## a-InGaO (In:Ga = 2:1), Ga atom (bonded to 5 O; 3.74 Å from the defect) at an O vacancy (charge +2; the missing O was bonded to 2 In and 2 Ga; nearest metals In at 2.1 Å, Ga at 2.2 Å, In at 2.2 Å, Ga at 2.5 Å and Ga at 3.7 Å)
LAK on r²SCAN geometries results
remark: such values missed their lab check; a learned potential made the glass
⁷¹Ga NMR quadrupolar coupling parameter C_Q: 11.4 MHz

## hexagonal La2O3, Al-vacancy pair (Al_La–V_O), charge +1, at a 6-fold site of O, C1 but nearly Cs symmetry
RPBE at r²SCAN's lattice results
average Al–O bond length over 4 bonds to the defect Al: 1.817 Å

## β-Si3N4(0001) with surface densities of 6.0 nm⁻² for NH2 and 6.0 nm⁻² for NH, band of the N-H stretch of hydrogen-bonded NH2 bonded to Si (the higher in wavenumber of 2 such; one mode per cell) at the reacting site after the step N-HfCl(NH2)2* + NH3 → N-Hf(NH2)3* + HCl (earlier: HfCl4 binds at N-H and loses Cl as HCl, then NH3 replaces the grafted group's Cl with NH2, releasing HCl (twice)), 1.5 nm² cell
rev-vdW-DF2 results
remark: the product may have lower forms
average length of the stretching bonds: 1.034 Å

## CH3CH(CH3)NH* dissociating to CH3CH(CH3)N* + H* on Al/Cu-terminated η2-CuAl(001) (b < c < a)
harmonic transition-state theory on rev-vdW-DF2 results
remark: this method missed its lab check on barriers
log₁₀ of the forward rate constant kf (s⁻¹) at 200 °C: -0.3
log₁₀ of the forward rate constant kf (s⁻¹) at 300 °C: 2.1
log₁₀ of the forward rate constant kf (s⁻¹) at 400 °C: 3.8
common logarithm of the rate constant of the back reaction in s⁻¹ per site, at 300 °C and unit coverages: 7.0

## ZrO2, orthorhombic Pbca, antipolar, V_O site fraction 3.12%, uncompensated, clamped to the polar phase's (001) plane at -2% biaxial strain, in its own lowest orientation, Zr32O62 cell
HSE06 on r²SCAN+rVV10 geometries results
remark: not checked against measurements
computed band gap (counting any defect levels): 1.88 eV

## Ru(0001), with a quarter layer of O in hcp hollows (2×2), band of the bend of CH bonded to two C and Pt (mixed with the C-C stretch of CH bonded to two C and Pt; rock of CH3 bonded to C; the 4th highest in wavenumber of 7 such; one mode per cell) at the reacting site after the step Pt(MeCp)Me3 → Pt(MeCp)Me2* + Me*, 1.0 nm² cell
r²SCAN+rVV10 results
remark: not checked against measurements; the product may have lower forms
IR intensity per cell with the field normal to the surface: 0.6 km/mol

## baddeleyite (O2Zr), Ca-Cl pair (Ca_Zr–Cl_O), charge -2, spin 1/2, on the O site with 3 Zr at a mean 2.09 Å, about C1 symmetry, nucleus: Zr with 7 O at 2.07 to 2.29 Å, 3.11 Å from the atom with the most spin
PBEsol on HSE06 geometries results
integrated spin magnetization in the atom's Voronoi volume: 0.173 electrons

## cleavage of Si-C in Si(OH)2F-CH2SiH3 by 2 HF (aq), cluster model of SiC or SiCO, 3 further explicit waters, etchant at 1 mol/L, its parts already together, associative path
PBE0-D3(BJ)/SMD//B3LYP-D4 results
remark: this method missed its lab check
ΔG(separated reactants → product complex) at 25 °C: -67.4 kJ mol⁻¹

## wurtzite GaN in P63mc, Mn on Ga's site next to interstitial N, charge +1, spin 2, about Cs symmetry, nucleus: Mn with 5 N at 1.83 to 2.03 Å, part of the defect and with the most spin
HSE06 results
remark: transition-metal guests' couplings missed their lab check; a state with opposed spins is lower; not HSE06's ground state; the orbital term is left out, and may be large
⁵⁵Mn isotropic hyperfine coupling constant: -75.1 MHz
uniaxial hyperfine parameter b of manganese-55 (defined by A∥ = a + 2b): -18.0 MHz

## 4H-CSi in P63mc, Mg-Ti pair (Mg_Si–Ti_Si), on the quasi-cubic site of Si and the quasi-cubic site of Si, net spin 1 μB at charge -1 and 0 μB at charge -2
HISS results
remark: such barriers missed their lab check, and real ones can be far lower
classical activation energy for electron capture at charge -1, from the CC diagram: 1.59 eV
Eb (Marcus), electron capture, q = -1: 1.75 eV
Eb (Marcus), hole capture, q = -2: 0.42 eV

## amorphous In-Ga-Zn oxide (In:Ga:Zn = 2:3:1), Ga atom (bonded to 4 O; to 5 O without the defect; 2.40 Å from the defect) at an O vacancy (charge 0; the missing O was bonded to 1 In and 2 Ga; nearest metals In at 1.3 Å, Ga at 1.8 Å, Ga at 2.4 Å, In at 3.3 Å and Zn at 3.5 Å)
r²SCAN results
remark: such values missed their lab check; a learned potential made the glass
⁷¹Ga NMR quadrupolar coupling parameter C_Q: 25.0 MHz
electric-field-gradient (EFG) asymmetry η: 0.56

## missing Ge atom close to the Al2O3/Ge(001) heterointerface, 0.6 Å into the Ge from interface 1, the upper (001) face of Ge against Al2O3, at a site bonded to 2 Ge + 2 O, Fermi level at the VBM of Ge, against Ge
HSE06 results
remark: one site in one model; includes a wider rearrangement of the stack; its rebonding leaves an atom further out short of a bond; not converged with the cell's size; not checked against measurements
E^f (q = 0): 1.90 eV